Task: estimate the rev-vdW-DF2 result for ordered W<sub>0.5</sub>Mo<sub>0.5</sub>S<sub>0.5</sub>Te<sub>1.25</sub>Se<sub>0.25</sub> [No. 8] ((001) plane strained biaxially by +1.5%).
Answer: calculated minimum direct band gap 1.022 eV

When unstrained Bi2O3 (β, tetragonal, P-421c) is measured, the band gap is 2.58 eV.
Q: What does GW (G₀W₀@r2SCAN) give for ε-Bi2O3 [Pccn] (-1% uniaxial strain along [100])?
A: The calculated minimum direct band gap is 3.243 eV and the median of the energy distribution of optical transitions is 6.987 eV.

Task: estimate the DD-r2SCANH result for Cs3SbO4 [Imm2].
Answer: calculated minimum direct band gap 6.216 eV

Task: estimate the AM05 result for B<sub>2</sub>S<sub>4</sub>Sr [No. 148] ((0001) plane strained biaxially by +1%).
Answer: calculated minimum direct band gap 2.944 eV

Task: estimate the SOGGA result for CaS<sub>2</sub>C<sub>2</sub>O<sub>6</sub>H<sub>6</sub> [No. 148].
Answer: calculated minimum direct band gap 5.108 eV

Q: What does PBE0-1/3 give for Cs2LiRhF6 [P-3m1]?
A: The calculated minimum direct band gap is 6.772 eV.

Task: estimate the GW (G₀W₀@r2SCAN) result for BrMgSbTe<sub>2</sub> [No. 12] (fixed MgSbTe<sub>2</sub>I cell).
Answer: calculated minimum direct band gap 2.076 eV

Task: estimate the HSE06 result for F<sub>6</sub>K<sub>2</sub>LaNa [No. 87] ((001) plane strained biaxially by +0.75%).
Answer: calculated minimum direct band gap 8.309 eV

Task: estimate the r2SCAN result for Ag<sub>3</sub>S<sub>4</sub>TlZr [No. 215] (fixed Ag<sub>3</sub>TlTiS<sub>4</sub> cell).
Answer: calculated minimum direct band gap 2.830 eV

Task: estimate the HSE06 result for Cl<sub>6</sub>Cs<sub>2</sub>Th [No. 225].
Answer: calculated minimum direct band gap 6.621 eV

Q: What does HSE06 give for ordered Hf<sub>1.5</sub>Zr<sub>0.5</sub>Ni<sub>2</sub>GaSb [No. 5] (under uniaxial strain of +1.2% in the [001] direction)?
A: The calculated minimum direct band gap is 0.599 eV, the strain energy E<sub>s</sub> is 1.611 meV per atom and the uniaxial stress (tension positive) is 2.583 GPa.

Q: What does HSE06 give for HfPbS<sub>3</sub> [No. 221]?
A: The calculated minimum direct band gap is 1.668 eV.